First-principles data

According to rev-vdW-DF2, the Ru(C₂H₄)Cl₃/Ru(0001) adsorption system (remark: some starts fell apart, so it may be short-lived) has a shortest bond from adsorbate Ru to surface Ru of 2.45 Å, a d(C_ads–Ru_surf), shortest of 2.16 Å, a d(Cl_ads–Ru_surf), shortest of 2.40 Å, a Ru-C bond length of the adsorbed species of 2.10 Å, an adsorbate C–C bond length of 1.52 Å and a C-H bond length of the adsorbed species of 1.15 Å.